Simulation summary

We ran HSE on Pb₂HfO₄ in I4/mmm, tetragonal (pressure: 15 GPa) and found that its calculated band gap is 2.7 eV.
We ran PET-OMat-S (machine-learned potential) on SrPdFeAs2 in F222 and found that its bulk modulus is 45 GPa.
When Ni₂Au₂Sn₃ in Amm2, orthorhombic is calculated with GGA-PBEsol (remark: without LO-TO splitting), the highest optical phonon frequency at Γ is 210 cm⁻¹.
We ran M11 on thortveitite-type manganese pyroarsenate (FM ordering) and found that its largest on-site spin moment is 4.781 μB.